Simulation summary

ZnInGaO₄ (space group No. 160), substitutional Gd on the Zn site (GdZn), ordered host, defect in charge state +1 / r²SCAN / d(Gd–O) to the closest O atom: 2.15 angstrom / Gd–O stretching force constant for the nearest O atom: 10.0 eV/Å² / 2nd to 4th shortest Gd–O interatomic distance: 2.17 angstrom / radial force constant k_r between Gd and each of the 2nd to 4th closest neighbouring O atoms: 9.9 eV/Å² / 5th shortest Gd–O interatomic distance: 2.44 angstrom / Gd–O stretching force constant for the 5th nearest O atom: 1.8 eV/Å²